According to SCAN, InGa2Al3N6 (space group Cm, No. 8) has a theoretical band gap of 2.08 eV.